Simulation summary

According to r²SCAN + SOC, n-type carriers in Br1 N1 Th1 (No. 129) has a Seebeck coefficient α for a doping density of 1e+18/cm³ at 900 K of -596 μV K⁻¹, a Seebeck coefficient α for a doping density of 1e+19/cm³ at 900 K of -398 μV K⁻¹, a Seebeck coefficient α for a doping density of 1e+20/cm³ at 900 K of -208 μV K⁻¹ and a Seebeck coefficient α for a doping density of 1e+21/cm³ at 900 K of -60 μV K⁻¹.

At the r²SCAN+rVV10 level, O1 Sr2 Te1 (No. 129) shows a nearest-neighbour Sr–O distance of 2.35 Å and a nearest-neighbour Sr–Te distance of 3.37 Å.

According to r²SCAN, I1 Li1 O3 (No. 173) has a frequency of the highest polar LO mode of 840 cm⁻¹.

According to r²SCAN, Ag1 Al1 Cr4 Se8 (No. 216) has a total magnetic moment per atom of 0.86 μB/atom.